{"compound": "alpha-Al₂O₃", "space_group": "R-3c", "system": "Mo incorporated on the Al sublattice (MoAl), charge 0, spin 3/2, about C3 symmetry, nucleus: Al with 6 O at 1.84 to 2.02 Å, 2.7 Å from the atom with the most spin", "method": "r²SCAN on HSE06 geometries", "remark": "the isotropic part lacks core polarization", "²⁷Al Fermi contact coupling A_iso [MHz]": -2.18, "²⁷Al anisotropic hyperfine constant b (A∥ = a + 2b) [MHz]": 0.70}
{"compound": "vapor-phase protonolysis of V(N(CH₃)₂)4 with CH₃OH, yielding V(N(CH₃)₂)3(CH₃O) + HN(CH₃)₂", "method": "transition-state theory with Eckart tunneling on PW6B95-D3(BJ)//ωB97X-D3(BJ)", "remark": "the same calculation in ωB97M-V missed its lab check on rates", "common logarithm of the high-pressure limiting rate coefficient in cm³ molecule⁻¹ s⁻¹ at 100 °C": -17.6, "common logarithm of the high-pressure limiting rate coefficient in cm³ molecule⁻¹ s⁻¹ at 200 °C": -17.0, "common logarithm of the high-pressure limiting rate coefficient in cm³ molecule⁻¹ s⁻¹ at 300 °C": -16.6, "common logarithm of the high-pressure limiting rate coefficient in cm³ molecule⁻¹ s⁻¹ at 400 °C": -16.3}
{"compound": "bare W(110)", "system": "gain peak (mostly the C-H stretch of CH bonded to two C and W) in the infrared difference spectrum (after less before, reacting groups only, field normal to the surface, 20 cm-1 line width) of the step aniline → NHPh* + H* (aniline dissociates at a bond to H), 1.1 nm² cell", "method": "r²SCAN+rVV10", "remark": "such values missed their lab check in r2SCAN+rVV10; the product may have lower forms", "band position (harmonic approximation) [cm^-1]": 3112}
{"compound": "surface reaction Co(CO)₃(NO)(a) → Co(CO)₃(a) + NO(a) on Si-terminated CoSi₂(111) with H preadsorbed at 8.1 atoms nm⁻²", "system": "1.12 nm² cell", "method": "harmonic transition-state theory on RPBE//rev-vdW-DF2", "remark": "counts from the reactant's rearranged layer; the top may be too high, as its layer is in a higher form than the reactant's; any barrier to entering the layer is left out; DFT didn't follow the whole path; may be too fast, as any rise to the separated fragments isn't counted", "log10 of the reactive uptake coefficient at 300 °C, excluding site blocking by the layer": -18.1}
{"compound": "regular indium–oxygen bond near the interface of Al₂O₃ on cation-terminated In₀.₅Ga₀.₅As(001)", "system": "0.5 Å into the amorphous Al2O3 from interface 1, the upper cation-terminated (001) face of In0.5Ga0.5As against Al2O3, total charge 0, reaction: among the atoms of In-O + HF, a step that breaks In-O and F-H and forms O-H", "method": "RPBE", "remark": "one path at one site in one model; not checked against measurements", "energy difference between final and initial states, E_f − Ei [eV]": -1.10}
{"compound": "the reaction MoOCl4* → MoOCl3* + Cl* on Si-terminated Mo3Si(110) precovered with 7.4 Cl per nm²", "system": "1.35 nm² cell", "method": "optB88-vdW//rev-vdW-DF2", "remark": "the same calculation in rev-vdW-DF2 missed its lab check on clean surfaces' barriers; the layer rearranges into a higher form than its reference, and a lower one may exist; any barrier to entering the layer is left out; only an estimate, as no saddle converged", "apparent activation barrier, referenced to the gas-phase reactant [eV]": 0.20}
{"compound": "protolytic elimination of HCl from Hf(NH₂)₂Cl₂ + NH₃ to form Hf(NH₂)₃Cl in the gas phase", "method": "collision-limit rate theory on PW6B95-D3(BJ)//ωB97X-D3(BJ)", "remark": "the same calculation in ωB97M-V missed its lab check on rates; no saddle was found, and the real rate may be far lower", "upper bound on log10(k∞/cm³ molecule⁻¹ s⁻¹) at 100 °C": -23.2, "upper bound on log10(k∞/cm³ molecule⁻¹ s⁻¹) at 200 °C": -20.2, "upper bound on log10(k∞/cm³ molecule⁻¹ s⁻¹) at 300 °C": -18.3, "upper bound on log10(k∞/cm³ molecule⁻¹ s⁻¹) at 400 °C": -16.8}
{"compound": "dimerized Si(100)-(2×1) with one terminal Si-H bond per dimer atom", "system": "etch step (*Si)2(*SiH)SiH + OH(g) → (*Si)2(*SiH)Si• + H2O(g) (OH• taking H), 1.18 nm² cell", "method": "HSE06-D3(BJ)//r²SCAN+rVV10", "remark": "not checked against measurements", "ΔE_rxn with reactants and products at infinite separation [eV]": -1.82, "ΔE (separated reactants → adsorbed products) [eV]": -2.05, "desorption energy E_des of the volatile product [eV]": 0.24}
{"compound": "AlH(hfac)(ads) on Cu(111)", "system": "hfac: hexafluoroacetylacetonate", "method": "rev-vdW-DF2", "minimum adsorbate–surface Al–Cu distance [angstrom]": 2.43, "minimum adsorbate–surface H–Cu distance [angstrom]": 1.69, "Al–H bond distance in the adsorbate [angstrom]": 1.73, "Al–O bond distance in the adsorbate [angstrom]": 1.83, "O–C bond distance in the adsorbate [angstrom]": 1.29, "longest C–C bond in the adsorbed species [angstrom]": 1.53}
{"compound": "Wulff shape of non-polar orthorhombic (Pbcn) ZrO2", "system": "bare, built from the faces (001), (010), (011), (100), (101), (110), (111)", "method": "r²SCAN+rVV10", "remark": "not checked against measurements; the Pbcn crystal isn't quite a minimum; rests on films that keep their phase only while their symmetry is held", "area share of the (101) faces [%]": 7}
{"compound": "bare Si0.5Ge0.5(100), with buckled dimers (p(2×2))", "system": "Si atom (bonded to 2 N and 2 C) of intact adsorbed SiMe2(NMe2)2, coverage 0.82 per nm²", "method": "HSE06 ΔSCF on r²SCAN+rVV10 geometries", "remark": "its lab check passed, but had no case like this; one random arrangement of the alloy; at best metastable, as a reacted form is lower", "Si 2p3/2 BE (vs. E_vac of the adsorbate-free surface, one-point calibration to experiment) [eV]": 106.80, "Si 2p3/2 binding energy shift relative to the substrate peak [eV]": 2.57}
{"compound": "interstitially incorporated Hf in amorphous TiSi", "system": "relaxed from the largest voids, mean over sites", "method": "RPBE on r²SCAN geometries", "remark": "the same calculation in r2SCAN missed its lab check; a learned potential made the glass; single hops understate the barrier to diffusion", "lowest single-hop migration barrier [eV]": 1.90, "transition-state solution energy for the easiest hop, relative to bulk hafnium [eV]": 1.72}
{"compound": "(SH + H)/Ge(100)-(2×1) (one pair per dimer, all SH on one side of the row)", "system": "C atom (in C2H5Zn; bonded to 2 H, C and Zn) of the adsorbed product of the step S-H* + ZnEt2 → S-ZnEt* + C2H6, coverage 0.78 per nm²", "method": "PBEsol ΔSCF on r²SCAN+rVV10 geometries", "remark": "its lab check passed, but had no case like this; the product may have lower forms", "C 1s BE (vs. E_vac of the adsorbate-free surface, one-point calibration to experiment) [eV]": 288.54}
{"compound": "polar Pca2₁ HfO₂ with cation-site fractions of 6.25% La and 6.25% Nb", "system": "(001) film at -2% biaxial strain, one quasi-random Hf28La2Nb2O64 cell, uniform polarization reversal through the tetragonal structure", "method": "HSE06 on r²SCAN+rVV10 geometries", "remark": "not checked against measurements", "ferroelectric switching barrier [meV per formula unit]": 49.1}
{"compound": "the reaction CCHCHCHC* → CCHCCHC* + H* on Si-terminated TiSi(210) (axes b < c < a)", "method": "optB88-vdW//rev-vdW-DF2", "remark": "the same calculation in rev-vdW-DF2 missed its lab check", "activation energy from the adsorbed reactant [eV]": 1.24}
{"compound": "4H-SiC", "space_group": "P6₃mc", "system": "Al–F defect pair (AlSi–FC), 4H polytype, charge 0, on the C site with 4 Si at 1.89 Å and the Si site with 4 C at 1.89 to 1.90 Å", "method": "DFT (r2SCAN)", "C Bader charge (mean of 2 atoms, 2.2 Å from defect centre) [e]": -2.78, "Bader atomic charge at a single Si site (distance to defect centre: 2.5 Å) [e]": 2.83, "Bader atomic charge at a single C site (distance to defect centre: 2.6 Å) [e]": -2.79, "Si Bader charge (mean of 2 atoms, 2.8 Å from defect centre) [e]": 2.04, "Si Bader charge (mean of 2 atoms, 2.9 Å from defect centre) [e]": 2.75, "C Bader charge (mean of 2 atoms, 3.1 Å from defect centre) [e]": -2.75}
{"compound": "zinc-blende ZnS", "space_group": "F-43m", "system": "S on Zn's site, net spin 0 μB at charge 0 and 1 μB at charge -1", "method": "DFT (r2SCAN)", "remark": "a lower electronic state was found; such energies were too low in their lab check", "E_abs for electron photoemission to the conduction band from q = -1 (vertical) [eV]": 2.03, "vertical emission energy for radiative hole capture at charge state -1 [eV]": 0.68}
{"compound": "ZnO", "system": "vanadium incorporated on the Zn sublattice, charge +1, 2 unpaired electrons, no free-carrier scattering, 1e20 defects/cm³, averaged over directions", "method": "r²SCAN + T-matrix and Boltzmann transport", "remark": "this method missed its lab check on dopants that give free carriers; the defect's scattering is probably a little low; leaves out scattering by the defect's spin or reorientation", "relative reduction in κph (300 K) [%]": 9.1, "extra thermal resistivity at T = 300 K [m K/kW]": 2.1}
{"compound": "amorphous phase of In-Ga-Zn-O with 2:1:3 cation stoichiometry", "system": "Ga atom (bonded to 4 O; 3.26 Å from the defect) at an O vacancy holding one H (charge +1; as H on metal; the missing O was bonded to 1 Ga and 2 Zn; nearest metals Ga at 1.8 Å, Zn at 1.9 Å, Zn at 2.1 Å, Zn at 2.9 Å and Ga at 3.3 Å)", "method": "DFT (r2SCAN)", "remark": "not checked against measurements; a learned potential made the glass; without the cell's charged background, about 0.2 eV higher per unit of positive charge; with the core hole its sign may differ", "Ga 1s binding energy shift without final-state effects, relative to the Ga average in the defect-free film [eV]": 0.02, "initial-state Ga 1s core-level binding energy shift relative to the same atom in the defect-free structure [eV]": 0.18}
{"compound": "c(4×4)β reconstruction of clean AlAs(001)", "system": "reaction SiH4(g) → SiH3* + H* (dissociative adsorption) at the two atoms of one dimer (bare As and bare As), the dimer is the middle one of its block, 1.28 nm² cell", "method": "RPBE//r²SCAN+rVV10", "remark": "r2SCAN+rVV10 missed its lab check on barriers", "energy barrier relative to the adsorbed reactants [eV]": 1.62, "TS energy relative to isolated reactants [eV]": 1.78, "overall kinetic barrier (largest E_later − E_earlier over all pairs of states) [eV]": 1.78}
{"compound": "second transition state in the aqueous oxidation of the Si-H bond of Si-H on the dimer of a nine-atom cage cut from Si(100) and capped with H (a cluster model of silicon) by H2O2 with F⁻", "system": "3 further explicit waters, etchant at 1 mol/L, its parts already together, multistep oxidation; at this point: H-O forms, Si-H breaks, O-O breaks and H transfer", "method": "ωB97M-V/SMD//B3LYP-D4", "WBI of the Si–H bond to the leaving group": 0.66, "partial charge on the central Si from IAO population analysis [e]": 0.41, "IAO charge on the leaving H [e]": -0.09}
{"compound": "ZrSiO₄", "space_group": "I4₁/amd", "system": "F–H defect pair (F_O–Hᵢ), charge +1, spin 1/2, about C1 symmetry, nucleus: O with 1 Si at 1.62 Å and 2 Zr at 2.13 to 2.27 Å, 2.27 Å from the atom with the most spin", "method": "hybrid DFT (HSE06)", "remark": "this charge is never the stable one", "¹⁷O principal hyperfine coupling constant (smallest in magnitude) [MHz]": -0.96, "¹⁷O principal hyperfine coupling constant (middle by magnitude) [MHz]": 2.73, "largest-magnitude principal value of the ¹⁷O hyperfine tensor [MHz]": 3.09, "core spin-polarisation contribution to A_iso(¹⁷O) [MHz]": 0.32}
{"compound": "HI(a) → H(a) + I(a) on the Ir(111) surface predosed with chlorine to a coverage of 7.8 atoms/nm²", "system": "1.03 nm² cell", "method": "RPBE//rev-vdW-DF2", "remark": "not checked against measurements; the layer rearranges into a higher form than its reference, and a lower one may exist; the search may have missed a lower arrangement of the layer", "ΔrE for separately adsorbed species [eV]": -0.70}
{"compound": "Ta", "space_group": "Im-3m", "system": "kink in the step along [1-11] on the (110) surface, unreconstructed, from the vicinal (11 7 -2) surface with kinks 7.6 Å apart and terraces 9.0 Å wide, for the Ta atom with 11 neighbours within 3.41 Å", "method": "DFT-PBEsol", "atomic shift from the bulk-truncated position perpendicular to the vicinal plane (positive toward the vacuum) [angstrom]": 0.01, "average relative bond-length change Δd/d_bulk [%]": -0.1, "centre of the occupied d band (εd − EF) [eV]": -1.58}
{"compound": "vacancy-compensated Zn-doped Pca2₁ ZrO₂, Zn on 3.12% of cation sites and vacancies on 1.56% of O sites", "system": "(111) film at +2% biaxial strain, one quasi-random Zr31ZnO63 cell, uniform polarization reversal with oxygen crossing the cation planes, through Pbcm", "method": "r²SCAN+rVV10", "remark": "this method missed its lab check; real films switch at far lower fields", "intrinsic Ec from the steepest slope of the path (forward) [MV/cm]": 14.5, "intrinsic coercive field from the maximum slope of the switching path, backward [MV/cm]": 13.6}
{"compound": "ordered Hf₀.₅Zr₀.₅O₂", "space_group": "Pc", "system": "C–H defect pair (C_O–Hᵢ), on the O site with 2 Hf + 2 Zr neighbours at a mean 2.19 Å, net spin 1 μB at charge 0 and 0 μB at charge -1, in a metastable form at charge 0", "method": "HISS", "remark": "one charge is never the lowest (negative U); such values missed their lab check", "relaxation energy in charge state 0, from the equilibrium geometry of charge state -1 [eV]": 1.11, "Huang–Rhys factor in charge state 0, starting from the geometry of charge state -1": 30, "effective phonon frequency ħΩ for charge state 0 in the 0/-1 configuration coordinate diagram [meV]": 31, "relaxation energy in charge state -1, from the equilibrium geometry of charge state 0 [eV]": 1.17, "Huang–Rhys factor in charge state -1, starting from the geometry of charge state 0": 31, "effective phonon frequency ħΩ for charge state -1 in the 0/-1 configuration coordinate diagram [meV]": 32}
{"compound": "GaF₃(01-12) (5-fold-coordinated site)", "system": "ligand transfer F* + BCl3 → Cl* + BFCl2, which hands Cl to a top Ga atom (originally bonded to 5 F; already with 2 Cl in place of as many F), 2.01 nm² cell", "method": "r²SCAN+rVV10", "remark": "other bonds change too", "zero-point vibrational energy correction to the barrier from the adsorbed state [eV]": -0.03, "ZPE correction to the reaction energy (separated reactants → separated products) [eV]": 0.02}
{"compound": "AlN", "system": "Al self-interstitial (Alᵢ), charge -1, C1 symmetry, atom: the defect's Al, with 2 N and 5 Al as neighbours", "method": "PBEsol at r²SCAN's lattice", "remark": "the structure may be metastable in r2SCAN; the structure changed as it relaxed", "largest wavenumber from the one-atom partial Hessian (rest of the lattice frozen) [cm^-1]": 566}
{"compound": "reaction Ti(CH3)Cl3(g) + 2 SiH3N(CH3)2(g) → TiSi2(s) + 2 CH3NCH2(g) + 2 H2(g) + CH4(g) + 3 HCl(g)", "method": "ωB97M(2) with measured sublimation enthalpies and rev-vdW-DF2's formation energy of the solid", "remark": "the same calculation in ωB97M-V missed its lab check", "ΔH_rxn(298 K) [eV]": 3.16}
{"compound": "Al", "space_group": "Fm-3m", "system": "Ga on Al's site at the 1/2⟨110⟩ 60° dislocation, Burgers vector 1/2⟨110⟩, line along ⟨110⟩, glide plane (111), one defect per 8.5 Å of line", "method": "r²SCAN on PBEsol geometries", "remark": "this method missed its lab check", "binding energy to the dislocation (positive = attractive) [eV]": 0.09}
{"compound": "Aurivillius-phase SrBi2Ta2O9", "space_group": "Cmc21", "system": "Li on Bi's site, with the pure elements as reservoirs", "method": "rev-vdW-DF2 with HSE06 band edges", "remark": "not checked against measurements", "midgap formation energy [eV]": 0.38, "equilibrium charge state for a mid-gap Fermi level [e]": -2}
{"compound": "BN", "system": "recoiling N atom, hexagonal BN structure, bonded to 3 B, 192-atom cell at 0 K, at r2SCAN+rVV10's lattice, kicked along [0.76 -1 0.24 -0.22], 24° from pointing at a bonded neighbour, on a line that passes 0.6 Å from the B atom 1.3 Å ahead", "method": "r²SCAN molecular dynamics", "peak kinetic energy of any non-PKA atom (35.7 eV recoil) [eV]": 11.9}